| formula | symmetry | case | method | result |
|---|---|---|---|---|
| Hf2N2Se | P63/mmc, No. 194 | +1.5% (0001) biaxial strain, out-of-plane dimension fixed | PBEsol | energy relative to the unstrained cell 8.525 meV/atom; mean in-plane stress, positive in tension 5.992 GPa |
| W2SeS2Te | Cm, No. 8 | uniaxially strained by +1% along [001] | r2SCAN+rVV10 | energy relative to the unstrained cell 1.220 meV/atom; uniaxial stress, positive in tension 1.885 GPa |
| Cu2Pd | C2/m, No. 12 | +2.4% [100] uniaxial strain, lateral dimensions fixed | MEAM (force field) | energy relative to the unstrained cell 4.687 meV/atom; uniaxial stress, positive in tension 4.925 GPa |
| hexagonal close-packed Mg | - | uniaxially strained by -2.4% along [11-20] | CHGNet 0.3.0 (machine-learned potential) | energy relative to the unstrained cell 1.139 meV/atom; uniaxial stress, positive in tension -0.637 GPa |